{"formula": "Na2Cu2Mn2Cl11", "sg": "P-1", "xc": "r2SCAN+U", "mean atomic volume [Å³/atom]": 23}
{"formula": "Na3VO4", "sg": "P-43n", "xc": "r2SCAN", "ρ [g/cm3]": 2.77, "formation energy ΔEcp relative to the most competing phases [meV/atom]": 49, "atomisation energy per atom [eV atom⁻¹]": 4.70, "observed": "Na3VO4 (cubic): density = 2.722 g/cm³"}
{"formula": "orthorhombic NaClO4", "sg": "Cmcm", "xc": "HSE06", "calculated band-gap energy [eV]": 7.5}
{"formula": "RbAuBr2", "sg": "Pnma", "xc": "r2SCAN+rVV10", "B0 [GPa]": 14}
{"formula": "MgCoSi2O6", "sg": "C2/c", "xc": "r2SCAN+U", "mean atomic volume [Å³/atom]": 10}
{"formula": "Cs2KEuF6", "sg": "Fm-3m", "xc": "PBE", "mean atomic volume [Å³/atom]": 23}
{"formula": "aluminium orthophosphate", "sg": "P-1", "xc": "r2SCAN+rVV10", "G [GPa]": 25, "E-modulus [GPa]": 58, "observed": "AlPO4 (berlinite, P3121): shear modulus = 33 GPa (298 K, isotropic average, constant electric field)"}
{"formula": "Y2Ir6P", "sg": "R-3m", "xc": "r2SCAN", "ρ [g/cm3]": 14.59, "atomisation energy per atom [eV atom⁻¹]": 6.65, "total density of states (TDOS) at EF [per eV per atom]": 0.84}